When In2Ga4NP4As (space group P1) is calculated with LDA (VWN) (remark: doubtful: it includes the strain energy of another functional's geometry), the In6NP4As–Ga6NP4As mixing energy (R3 endmembers as reference) is -5.907 meV/atom.
We ran WC on AsGa5InNP4 (space group R3) (remark: doubtful: it includes the strain energy of another functional's geometry) and found that its In6NP4As–Ga6NP4As mixing energy (R3 endmembers as reference) is 2.992 meV/atom.